Calculated properties

[SOGGA11] MgZrZn (space group P4/nmm): cell volume per atom = 20.8 Å3/atom
[r2SCAN] NiAgIn4 (space group P4/mmm): cell volume per atom = 21.6 Å3/atom